Simulation summary

According to PET-OMat-S (machine-learned potential), AlAuTa2 in P4/mmm has an elastic modulus C44 of 109.3 GPa, a polycrystalline Poisson's ratio ν (Hill average) of 0.323, a longitudinal acoustic velocity (polycrystalline average) of 4.263 km/s, a S-wave velocity of the polycrystalline material of 2.180 km/s and a Debye temperature derived from elastic moduli of 282.0 K.

According to N12, In4NP2Bi in Pmm2 has a K0 of 62 GPa.

At the r2SCAN meta-GGA level, Mn2Co3Ga in Cmmm shows a net spin moment of 1.4 μB per atom.

According to SevenNet-l3i5 (machine-learned potential), AlCdGeN3 in P2_1 has a Debye temperature derived from elastic moduli of 527.5 K.

At the PET-OMat-S (machine-learned potential) level, CuCoRuTa in F-43m shows a K0 of 202 GPa.

According to Tersoff (force field), beta-cristobalite SiO2 in I-42d (+3% (110) biaxial strain) has a lowest zone-center optical phonon frequency (negative if imaginary) of 138.6 cm^-1.

According to r2SCAN+D3(BJ), GeSSe in P2_1/c (remark: doubtful) has a hole effective mass mh* harmonically averaged over directions of 1.418 m₀.

According to r2SCAN meta-GGA, gamma AlTi (uniaxially strained by -3% along [001], zero transverse strain) (remark: without LO-TO splitting) has a highest-frequency Γ mode without LO–TO splitting of 340 cm^-1.

At the vdW-DF-cx level, NiLaCa2Sr in P4/mmm (-0.75% (100) biaxial strain) shows an atomic volume of 35 Å³ per atom.

At the HSE06 hybrid DFT level, Mg3CaAsSe2Cl in Immm shows a theoretical E_gap of 1.8 eV.

At the PET-OMat-S (machine-learned potential) level, NiCrSe2 in P-31m (remark: not the ground state) shows a G_VRH of 27.77 GPa, a Hill-averaged Young's modulus of 75.10 GPa, an elastic modulus C11 of 132.9 GPa, an elastic modulus C12 of 83.50 GPa, an elastic modulus C13 of 57.97 GPa and an elastic modulus C33 of 110.0 GPa.

At the GAM level, Pb2TaCGe2 in I-4m2 shows a near-Fermi-level density of states (DOS, window half-width ≈ 0.2 eV) of 0.561 states/eV per atom.

At the HSE06 hybrid DFT level, AgBS2 in I-42d shows an atomic volume of 16 Å³ per atom.

According to SevenNet-l3i5 (machine-learned potential), SnGaSb in P-3m1 has an atomic volume of 32 Å³ per atom.

At the HSE06 hybrid DFT level, Al8As7N in F-43m (remark: doubtful: it includes the strain energy of another functional's geometry) shows an AlAs–AlN mixing energy (F-43m endmembers as reference) of 164.4 meV atom⁻¹.

At the GGA-PBEsol level, CdNa2S2 in P3m1 (remark: doubtful) shows an ε(0) of 12.